{"formula": "AgCrTe2", "sg": "R-3m, rhombohedral", "xc": "r2SCAN", "elastic constant C13 [GPa]": 30.65, "elastic constant C33 [GPa]": 168.3, "elastic constant C44 [GPa]": 1.87, "largest spin moment on one atom [μB]": 3.259, "Poisson's ratio (Hill average)": 0.386}
{"formula": "Sr2SI2", "sg": "R-3m", "xc": "LDA", "elastic constant C13 [GPa]": 15.91, "elastic constant C33 [GPa]": 37.26, "elastic constant C44 [GPa]": 12.44, "Poisson's ratio (Hill average)": 0.270}
{"formula": "MgBeCd2Te4", "sg": "P3m1, trigonal", "xc": "r2SCAN", "elastic constant C13 [GPa]": 27.89, "elastic constant C33 [GPa]": 86.81, "elastic constant C44 [GPa]": 12.77, "Poisson's ratio (Hill average)": 0.338, "longitudinal speed of sound in a polycrystal [km/s]": 3.525, "transverse speed of sound in a polycrystal [km/s]": 1.742}
{"formula": "Cu3TeS3F", "sg": "R3m, rhombohedral", "xc": "r2SCAN", "elastic constant C13 [GPa]": 46.84, "elastic constant C33 [GPa]": 104.8, "elastic constant C44 [GPa]": 12.43, "Poisson's ratio (Hill average)": 0.364, "longitudinal speed of sound in a polycrystal [km/s]": 4.409, "transverse speed of sound in a polycrystal [km/s]": 2.036}
{"formula": "NbTa2Fe3", "sg": "P4/mmm, tetragonal", "xc": "r2SCAN", "elastic constant C13 [GPa]": 140.2, "elastic constant C33 [GPa]": 314.4, "elastic constant C44 [GPa]": 70.32, "largest spin moment on one atom [μB]": 1.699, "Poisson's ratio (Hill average)": 0.330, "longitudinal speed of sound in a polycrystal [km/s]": 5.011}
{"formula": "La2AlTe", "sg": "R-3m", "xc": "HSE06", "elastic constant C13 [GPa]": 42.08, "elastic constant C33 [GPa]": 85.65, "elastic constant C44 [GPa]": 45.13, "Poisson's ratio (Hill average)": 0.289, "longitudinal speed of sound in a polycrystal [km/s]": 3.927, "transverse speed of sound in a polycrystal [km/s]": 2.138}
{"formula": "InHF2", "sg": "P63/mmc", "xc": "HSE06", "elastic constant C13 [GPa]": 17.50, "elastic constant C33 [GPa]": 26.74, "elastic constant C44 [GPa]": 2.38, "longitudinal speed of sound in a polycrystal [km/s]": 2.746}
{"formula": "ZrMnPd6", "sg": "P4/mmm, tetragonal", "xc": "PBEsol", "elastic constant C13 [GPa]": 158.7, "elastic constant C33 [GPa]": 244.2, "elastic constant C44 [GPa]": 107.3, "largest spin moment on one atom [μB]": 3.961, "Poisson's ratio (Hill average)": 0.328, "longitudinal speed of sound in a polycrystal [km/s]": 5.107}